According to PBEsol, RbLiCd$_{3}$O$_{4}$ in Cm (+1% uniaxial strain along [010]) has an energy relative to the unstrained cell of 0.331 meV/atom and a uniaxial stress, positive in tension of 0.695 GPa.
According to LDA, Cd$_{2}$GeSe$_{4}$ in I$\bar{4}$2m has a hole mass (harmonic mean over directions) of 0.261 m_e.